First-principles data

Q: What does PET-MAD-S 1.6 (machine-learned potential) give for the (11-20) surface of VGaO2 in R-3m (8.3 Å film)?
A: The surface energy is 1.38 J/m².

Task: estimate the r2SCAN+D3(BJ)-ATM result for the (11-20) facet of rhombohedral niobium gallium carbide in R-3m (7.8 Å thick) (remark: doubtful: it includes the strain energy of another functional's geometry).
Answer: surface energy 2.67 J/m²

Task: estimate the GGA-PBEsol result for the (110) facet of tetragonal TiNb2Mn3 in P4/mmm (4.2 Å thick).
Answer: surface energy 2.68 J/m²

Q: What does HSEsol give for the (110) facet of CsCl-type GdCu (14.6 Å thick) (remark: doubtful: it includes the strain energy of another functional's geometry)?
A: The surface energy is 1.06 J/m².

Task: estimate the HSE result for the (11-20) facet of rhombohedral CsScS2 in R3m (17.2 Å thick).
Answer: surface energy 0.34 J/m²

Task: estimate the HISS result for the (101) facet of tetragonal Ti3GaC in P4/mbm (11.8 Å thick) (remark: doubtful: it includes the strain energy of another functional's geometry).
Answer: surface energy 2.67 J/m²

Task: estimate the MACE-MPA-0 (machine-learned potential) result for the (100) facet of tetragonal aluminum antimonide in P42/mnm (11.2 Å thick).
Answer: surface energy 0.26 J/m²

Q: What does GGA-PBEsol give for the (010) facet of monoclinic Zr2IrZn in P21/m (6.5 Å thick)?
A: The surface energy is 1.96 J/m².